Computed values

Within r2SCAN-D4/SMD//B3LYP-D4, the aqueous cleavage of the Sn-O bond of Sn(OH)3-OSn(OH)2CH3 (a cluster model of a tin-oxo resist) by acid hydrolysis with H3O⁺ (3 further explicit waters, etchant at 1 mol/L, hydrolysis) (remark: this method missed its lab check; the metal has fewer neighbors than in many solids, so may react far more easily than its film; the metal may hold too few waters; ωB97M-V's barriers on metals are below measured ones; forms with a further bridge, which can be much lower, were left out) is found to have a Gibbs free energy barrier at 25 °C (largest rise from the reactants or any preceding minimum) of 62.4 kJ mol⁻¹ and a common logarithm of the transition-state theory (TST) rate per bond per second in 1 molar etchant at 25 °C of 1.9.
the oxidation of the Si-Si linkage in Si(SiH3)3-SiH3 (a molecular model of silicon) in aqueous media with H2O2 as the oxidant (3 extra explicit H2O, [etchant] = 1 M, multistep oxidation pathway) was studied in PBE0-D3(BJ)/SMD//B3LYP-D4 (remark: this method missed its lab check), where its Gibbs free energy barrier at 25 °C (largest rise from the reactants or any preceding minimum) equals 115.2 kJ mol⁻¹ and its common logarithm of the transition-state theory (TST) rate per bond per second in 1 molar etchant at 25 °C equals -7.4.
the aqueous cleavage of the Si-O bond of SiF3-OSi(OH)3 (a cluster model of SiO2) by water (helped by NH4⁺) (3 further explicit waters, etchant at 1 mol/L, an alternative to the lowest path found, associative path) was studied in r2SCAN-D4/SMD//B3LYP-D4 (remark: this method missed its lab check), where its Gibbs free energy barrier at 25 °C (largest rise from the reactants or any preceding minimum) equals 36.3 kJ mol⁻¹.
the aqueous oxidation of the Si-H bond of SiH(SiH3)2-H (a cluster model of silicon) by H2O2 with F⁻ (3 further explicit waters, etchant at 1 mol/L, its parts already together, an alternative to the lowest path found, multistep oxidation) was studied in r2SCAN-D4/SMD//B3LYP-D4 (remark: this method missed its lab check), where its Gibbs free energy barrier at 25 °C (largest rise from the reactants or any preceding minimum) equals 82.6 kJ mol⁻¹.
OH⁻ attack on the germanium model cluster GeH(GeH3)2-H in water with cleavage of the Ge–H bond (6 extra explicit H2O, [etchant] = 1 M, direct route, no adduct) was studied in ωB97M-V/C-PCM//B3LYP-D4 (remark: this method missed its lab check; ωB97M-V's barriers for Ge and SiGe are far above those from measured etch rates), where its Gibbs free energy barrier at 25 °C (largest rise from the reactants or any preceding minimum) equals 126.4 kJ mol⁻¹ and its common logarithm of the transition-state theory (TST) rate per bond per second in 1 molar etchant at 25 °C equals -9.4.
NH2O⁻ attack on a Si(OH)2F-OSiH3 cluster representing SiO2 with Si–O bond rupture in aqueous medium (microsolvated by 3 extra waters, 1 mol/L etchant, associative route) was studied in PBE0-D3(BJ)/SMD//B3LYP-D4 (remark: this method missed its lab check), where its Gibbs free energy barrier at 25 °C (largest rise from the reactants or any preceding minimum) equals 69.7 kJ mol⁻¹ and its common logarithm of the transition-state theory (TST) rate per bond per second in 1 molar etchant at 25 °C equals 0.6.
the aqueous cleavage of the Si-O bond of Si(OH)-O at a corner of the cage Si4O6, whose other corners bear H (a cluster model of SiO2) by F⁻ (microsolvated by 3 extra waters, 1 mol/L etchant, associative route) was studied in r2SCAN-D4/SMD//B3LYP-D4 (remark: this method missed its lab check), where its Gibbs free energy barrier at 25 °C (largest rise from the reactants or any preceding minimum) equals 27.8 kJ mol⁻¹ and its common logarithm of the transition-state theory (TST) rate per bond per second in 1 molar etchant at 25 °C equals 7.9.
Within PBE0-D3(BJ)/SMD//B3LYP-D4, the aqueous cleavage of the Ge-Cl bond of Ge(OH)3-Cl by H2O2 (keeping its O-O bond) (microsolvated by 3 extra waters, 1 mol/L etchant, associative route) (remark: this method missed its lab check) is found to have a Gibbs free energy barrier at 25 °C (largest rise from the reactants or any preceding minimum) of 44.7 kJ mol⁻¹ and a common logarithm of the transition-state theory (TST) rate per bond per second in 1 molar etchant at 25 °C of 5.0.
cleavage by HF2⁻ in water of the Si–N bond of a corner Si(OH)-NH unit in the silicon nitride cage cluster Si4(NH)6 with its remaining corners capped by H (3 extra explicit H2O, [etchant] = 1 M, direct route, no adduct) was studied in LC-ωPBE-D3(BJ)/SMD//B3LYP-D4 (remark: this method missed its lab check; ωB97M-V's Si-N barriers are far below those from measured etch rates), where its Gibbs free energy barrier at 25 °C (largest rise from the reactants or any preceding minimum) equals 33.1 kJ mol⁻¹ and its common logarithm of the transition-state theory (TST) rate per bond per second in 1 molar etchant at 25 °C equals 7.0.
hydrolytic Si–O cleavage facilitated by aqueous H2PO4⁻ in a SiF3-OSi(OH)3 cluster representing SiO2 (3 added explicit waters, c(etchant) = 1 mol/L, associative path instead of the lowest path located) was studied in ωB97M-V/SMD//B3LYP-D4 (remark: this method missed its lab check; the vibrations don't confirm a saddle), where its Gibbs free energy barrier at 25 °C (largest rise from the reactants or any preceding minimum) equals 48.5 kJ mol⁻¹.
the aqueous-phase hydrolysis of the Ta-O linkage by water in the TaO(OH)2-OTaO(OH)2 cluster representing Ta2O5 (hydrolyzed in pure water, 3 more waters included explicitly) was studied in r2SCAN-D4/SMD//B3LYP-D4 (remark: this method missed its lab check; the metal has fewer neighbors than in many solids, so may react far more easily than its film; the metal may hold too few waters; ωB97M-V's barriers on metals are below measured ones; forms with a further bridge, which can be much lower, were left out), where its Gibbs free energy barrier at 25 °C (largest rise from the reactants or any preceding minimum) equals 63.4 kJ mol⁻¹ and its log₁₀(k_TST/s⁻¹) per bond (pure H₂O, 25 °C) equals 1.7.
Within r2SCAN-D4/SMD//B3LYP-D4, the aqueous cleavage of the Si-F bond of Si(OH)3-F by OH⁻ (3 further explicit waters, etchant at 1 mol/L, associative path) (remark: this method missed its lab check) is found to have a Gibbs free energy barrier at 25 °C (largest rise from the reactants or any preceding minimum) of 44.8 kJ mol⁻¹ and a common logarithm of the transition-state theory (TST) rate per bond per second in 1 molar etchant at 25 °C of 5.0.
the aqueous cleavage of the Sc-O bond of Sc(OH)2(H2O)-OSc(OH)2(H2O) (a cluster model of Sc2O3) by acid hydrolysis with H3O⁺ (3 further explicit waters, etchant at 1 mol/L, hydrolysis) was studied in r2SCAN-D4/SMD//B3LYP-D4 (remark: this method missed its lab check; the metal has fewer neighbors than in many solids, so may react far more easily than its film; the metal may hold too few waters; ωB97M-V's barriers on metals are below measured ones; forms with a further bridge, which can be much lower, were left out), where its Gibbs free energy barrier at 25 °C (largest rise from the reactants or any preceding minimum) equals 53.6 kJ mol⁻¹ and its common logarithm of the transition-state theory (TST) rate per bond per second in 1 molar etchant at 25 °C equals 3.4.
the aqueous cleavage of the Si-F bond of Si(OH)3-F by water (helped by NH4⁺) (microsolvated by 3 extra waters, 1 mol/L etchant, associative route) was studied in DLPNO-CCSD(T)/CBS//B3LYP-D4 plus ωB97M-V/SMD solvation (remark: this method missed its lab check), where its Gibbs free energy barrier at 25 °C (largest rise from the reactants or any preceding minimum) equals 89.8 kJ mol⁻¹ and its common logarithm of the transition-state theory (TST) rate per bond per second in 1 molar etchant at 25 °C equals -2.9.
Within LC-ωPBE-D3(BJ)/SMD//B3LYP-D4, Si–H oxidation in Si(GeH3)F2–H (SiGe model cluster) by HO2⁻(aq) (alternative path (not the lowest found) via multi-step oxidation, 3 extra explicit waters, 1 M etchant) (remark: this method missed its lab check; rough, as a constrained structure stands in for a saddle) is found to have a Gibbs free energy barrier at 25 °C (largest rise from the reactants or any preceding minimum) of 90.9 kJ mol⁻¹.
Within ωB97M-V/C-PCM//B3LYP-D4, the cleavage of the Ga–O bond of the gallium silicate cluster model Ga(OH)2(H2O)-OSi(OH)3 by OH⁻ in water (3 additional explicit water molecules, 1 M etchant, hydrolysis) (remark: this method missed its lab check; the metal has fewer neighbors than in many solids, so may react far more easily than its film; the metal may hold too few waters; ωB97M-V's barriers on metals are below measured ones; forms with a further bridge, which can be much lower, were left out) is found to have a Gibbs free energy barrier at 25 °C (largest rise from the reactants or any preceding minimum) of 63.7 kJ mol⁻¹ and a common logarithm of the transition-state theory (TST) rate per bond per second in 1 molar etchant at 25 °C of 1.6.